First-principles data

| compound | symmetry | case | theory | remark | result | expt. |
|---|---|---|---|---|---|---|
| InAl2Sb3 | P3m1, No. 156 | - | DFT-PBE | - | hole effective mass (harmonic mean over directions) 0.118 m0; arithmetic mean of the Voigt and Reuss shear moduli 25.81 GPa; Hill-averaged Young's modulus 64.99 GPa; c11 83.27 GPa; c12 27.75 GPa | - |
| Al4P2AsSb | Cm, No. 8 | - | mBJ | doubtful | hole effective mass (harmonic mean over directions) 0.332 m0 | - |
| InGaN2 | Cm, No. 8 | -1% strain applied along the [010] axis | DFT-PBEsol | doubtful: the gap is so narrow that the bands may be inverted | hole effective mass (harmonic mean over directions) 0.147 m0 | - |
| GaAl2PAs2 | I-4m2, No. 119 | under an applied pressure of 2 GPa | DFT-r2SCAN | - | hole effective mass (harmonic mean over directions) 0.259 m0 | - |
| 15R-SiC | - | - | BLYP | - | hole effective mass (harmonic mean over directions) 0.649 m0 | SiC (6H, P63mc): hole mass = 1 m_e (p-type, Hall measurements) |
| Zn2GeSiN4 | Pc, No. 7 | - | revPBE+D3(BJ) | - | hole effective mass (harmonic mean over directions) 1.078 m0 | - |
| AgYS2 | R-3m | on the lattice of KYS2 | RPBE | - | hole effective mass (harmonic mean over directions) 0.569 m0 | - |
| YLuAl2O6 | P-3m1, No. 164 | -2% (10-10) biaxial strain | DFT-r2SCAN | - | hole effective mass (harmonic mean over directions) 1.260 m0; ΔE vs. the undeformed cell 9.423 meV per atom; average in-plane stress (tensile positive) -6.328 GPa | - |
| Y4N3F3 | C2 | - | DFT-PBE | - | hole effective mass (harmonic mean over directions) 2.206 m0 | - |
| Ge3Si3N8 | P-6, No. 174 | - | DFT-PBEsol | doubtful | hole effective mass (harmonic mean over directions) 4.592 m0 | - |
| HfZrO4 | I41/a, No. 88 | +1.5% strain applied along the [001] axis | GLLB-SC | doubtful | hole effective mass (harmonic mean over directions) 1.594 m0 | - |
| Cs2FI | P4/mbm, No. 127 | - | DFT-PBEsol | - | hole effective mass (harmonic mean over directions) 0.735 m0 | - |
| Ga4SeS3 | - | two-dimensional crystal, uniaxial strain of -1.6% in the sheet plane, transverse to the shortest primitive vector | DFT-r2SCAN | doubtful | hole effective mass (harmonic mean over directions) 2.987 m0 | - |
| Zr2TiS3Se3 | P3m1, No. 156 | - | optB88-vdW | doubtful: the gap is so narrow that the bands may be inverted | hole effective mass (harmonic mean over directions) 0.181 m0 | - |
| InGaSSe | - | sheet, -1% biaxial strain in its plane | GLLB-SC | - | hole effective mass (harmonic mean over directions) 3.105 m0 | - |
| thortveitite-type Lu2Si2O7 | - | under biaxial strain of +3% in the (001) plane, other dimensions fixed | optB88-vdW | - | hole effective mass (harmonic mean over directions) 2.080 m0 | - |
| Mo2SSe2Te | P21/m | +2.4% biaxial strain in the (001) plane, other dimensions held | r²SCAN+D3(BJ) | - | hole effective mass (harmonic mean over directions) 0.961 m0; ΔE vs. the undeformed cell 15.21 meV per atom; average in-plane stress (tensile positive) 4.680 GPa | - |
| rhombohedral KNbO3 | - | +1% strain applied along the [11-20] axis | DFT-PBEsol | doubtful | hole effective mass (harmonic mean over directions) 1.641 m0 | - |
| Ti2SSe3 | - | two-dimensional crystal, constrained to the Sn2SSe3 lattice | DFT-r2SCAN | - | hole effective mass (harmonic mean over directions) 0.269 m0 | - |
| Y2O2Se | P-3m1, No. 164 | +1% strain applied along the [0001] axis | DFT-PBEsol | - | hole effective mass (harmonic mean over directions) 0.597 m0; ΔE vs. the undeformed cell 0.872 meV per atom; σ (uniaxial, tension positive) 1.665 GPa | - |
| Hf4S7Se | P3m1, No. 156 | -0.75% (0001) biaxial strain | r²SCAN+rVV10 | - | hole effective mass (harmonic mean over directions) 0.720 m0; ΔE vs. the undeformed cell 1.531 meV per atom; average in-plane stress (tensile positive) -1.353 GPa | - |
| SnSiO3 | P2/c, No. 13 | - | DFT-PBE | - | hole effective mass (harmonic mean over directions) 1.286 m0 | - |
| In2Al2PSbAs2 | C2 | - | PBEsol+D3(BJ) | - | hole effective mass (harmonic mean over directions) 0.096 m0 | - |
| ScYO3 | R3c, No. 161 | - | DFT-PBEsol | doubtful | hole effective mass (harmonic mean over directions) 1.823 m0 | - |
| S | P3221, No. 154 | -0.75% (0001) biaxial strain | r²SCAN+D4 | - | hole effective mass (harmonic mean over directions) 1.439 m0; ΔE vs. the undeformed cell 0.314 meV per atom; average in-plane stress (tensile positive) -0.188 GPa | - |
| WAs2O7 | P21/c, No. 14 | +2.4% (010) biaxial strain | DFT-PBE | doubtful | hole effective mass (harmonic mean over directions) 3.089 m0 | - |
| beta-BiI | - | ε = +1.5% along [100], all other strain components zero | PBE+D3(BJ) | - | hole effective mass (harmonic mean over directions) 0.677 m0; ΔE vs. the undeformed cell 0.609 meV per atom; σ (uniaxial, tension positive) 0.333 GPa | - |
| CuInW2O8 | P2, No. 3 | - | DFT-PBE | doubtful | hole effective mass (harmonic mean over directions) 2.843 m0 | - |
| KLaZr2O6 | I-42m | +2.4% biaxial strain in the (001) plane | DFT-PBEsol | - | hole effective mass (harmonic mean over directions) 1.327 m0; ΔE vs. the undeformed cell 13.15 meV per atom; average in-plane stress (tensile positive) 6.444 GPa | - |
| InGaAlP3 | Cm | -1.5% uniaxial strain along [010] | DFT-r2SCAN | - | hole effective mass (harmonic mean over directions) 0.285 m0; ΔE vs. the undeformed cell 1.873 meV per atom; σ (uniaxial, tension positive) -1.977 GPa | - |
| MnBi2Se2Te2 | - | sheet | vdW-DF2 | - | hole effective mass (harmonic mean over directions) 0.346 m0; maximum local spin moment 4.526 Bohr magnetons | - |
| La2NiAlO6 | C2/m, No. 12 | - | optB88-vdW | doubtful: the gap is so narrow that the bands may be inverted | hole effective mass (harmonic mean over directions) 2.433 m0 | - |